Simulation summary

- ordered Ta0.5Nb0.5Mo (Pmmm): LAK heat of formation -0.1 eV/atom
- TiO2 (P6422): r2SCAN (remark: doubtful: it includes the strain energy of another functional's geometry) heat of formation -3.2 eV/atom [measured: TiO2 (phase not stated): formation enthalpy = -944.7 kJ/mol (298 K)]
- Sc2InGaO6 (R-3), R-3 order with 0% unlike pairs: LDA heat of formation -2.9 eV/atom
- BaTiF6 (P2/m): r2SCAN heat of formation -3.5 eV/atom
- Rb4CoAuC4 (P-3m1): PBE heat of formation 0.2 eV/atom
- Rb2IrF6 (P-3m1): vdW-DF-C09 (remark: doubtful: it includes the strain energy of another functional's geometry) heat of formation -2.4 eV/atom
- Ti3C2Cr (P6_3/mmc): r2SCAN (remark: doubtful: it includes the strain energy of another functional's geometry) heat of formation -0.6 eV/atom
- NbRuAl2 (I-4m2): PET-OMat-S (machine-learned potential) heat of formation -0.3 eV/atom